When Hg3SnF6 [R-3] is calculated with r2SCAN+rVV10, the E_form is -1.93 eV per atom. When Sc₂BNH [R3̄m, #166] is calculated with GGA-PBE, the E_form is -1.20 eV per atom. When CdThSe3 [Cmcm] is calculated with r²SCAN, the E_form is -1.49 eV per atom. When Li₂CdTl [Fm3̄m, #225] is calculated with r²SCAN, the E_form is -0.26 eV per atom. We ran B3LYP on Na3N [Pm-3m] and found that its E_form is 0.16 eV per atom. When Li₅Ir₂AlSi₂ [R3̄m, #166] is calculated with GGA-PBE, the E_form is -0.45 eV per atom. We ran r²SCAN on YCuGe [P6₃/mmc, #194] and found that its E_form is -0.77 eV per atom. When KAgMg2F6 [I-42m] is calculated with r²SCAN, the E_form is -3.17 eV per atom.